Computed values

compound; space group; case; theory; remark; result
GaN; -; cobalt in an interstitial position (Coᵢ), charge +2, spin 3/2, about C3v symmetry, nucleus: Ga with 4 N at 1.93 to 2.00 Å, 4.03 Å from the atom with the most spin, mean of 3 alike; HSE06; -; "⁶⁹Ga quadrupole coupling constant 20.2 MHz; electric field gradient asymmetry parameter 0.14; atomic spin population (Voronoi partitioning) 0.013 electrons; s-orbital spin population in the atom's PAW sphere 0.004 electrons; site-projected net spin of p character (PAW sphere) 0.009 electrons; integrated d spin density inside the atomic PAW sphere 0.002 electrons"
monoclinic InGaZnO₄; P2/m, monoclinic; pair made of hydrogen in an interstitial position and the oxygen self-interstitial (Hᵢ–Oᵢ), Ga and Zn ordered in rows, charge 0, spin 1/2, about C1 symmetry, nucleus: Ga with 4 O at 1.82 to 1.86 Å, 1.82 Å from the atom with the most spin; PBEsol on HSE06 geometries; this charge is never the stable one; "⁶⁹Ga quadrupole coupling constant -13.8 MHz; atomic spin population (Voronoi partitioning) -0.002 electrons"
β-Ga2O3; C2/m; C on O's site next to interstitial H, charge 0, spin 1/2, on the O site with 3 Ga at a mean 1.91 Å, about Cs symmetry, nucleus: Ga with 5 O at 1.94 to 2.08 Å and 1 C at 2.09 Å, 2.09 Å from the atom with the most spin, mean of 2 alike; DD-PBE0 on HSE06 geometries; this charge is never the stable one; "⁶⁹Ga quadrupole coupling constant -10.0 MHz; atomic spin population (Voronoi partitioning) 0.054 electrons"